K3AgC4N4 (R3c) by r2SCAN+D3(BJ)-ATM (remark: doubtful) → hole conductivity effective mass (directional harmonic mean) 8.863 m₀
Ca2 Cs1 Rb1 Sb2 (P4mm) by r2SCAN+SOC (remark: doubtful) → hole conductivity effective mass (directional harmonic mean) 1.350 m₀